Calculated properties

r2SCAN predicts that a (211) slab of pyrite-type PdSb₂ has a specific surface energy of 0.83 J/m².
r2SCAN predicts that the (011) surface of Zn3Sn(CN2)4 [C2] has a specific surface energy of 0.03 J/m².
r2SCAN+rVV10 predicts that a (101̄1) slab of AlBPN [R3m, #160] (remark: may be polar) has a specific surface energy of 2.10 J/m².
r2SCAN+rVV10 gives a (001) slab of HfGeSe₄ [P2₁/c, #14] a specific surface energy of 0.35 J/m².